(010)-oriented Ag2HgGeSe3Te surface (Cm, no. 8), 8.4 Å thick film
functional: DFT-r2SCAN
mean NN distance: 2.478 Å
height difference between the highest and lowest nuclei in the film: 8.337 Å
minimum nearest-neighbour distance: 2.297 Å

(11-20)-oriented ZrCuGa surface (P-6m2, no. 187), 6.2 Å thick film
functional: DFT-r2SCAN
mean NN distance: 2.560 Å
height difference between the highest and lowest nuclei in the film: 4.433 Å
minimum nearest-neighbour distance: 2.410 Å